{"compound": "isolated slab with 5 metal-atom layers built from bulk antipolar Pbca Hf0.5Zr0.5O2 in the (211) orientation", "system": "indexed on a 10.0 × 5.2 × 5.1 Å cell, Hf and Zr in alternate planes, at +1.5% biaxial strain, bare", "method": "r2SCAN+rVV10", "remark": "not checked against measurements; it may have no barrier to the lower form; only metastable", "spacing between cation layers 1 and 2 (counted from the face with the higher vacuum level) [Å]": 2.916, "spacing between cation layers 2 and 3 (counted from the face with the higher vacuum level) [Å]": 2.912, "spacing between cation layers 3 and 4 (counted from the face with the higher vacuum level) [Å]": 2.912, "spacing between cation layers 4 and 5 (counted from the face with the higher vacuum level) [Å]": 2.917}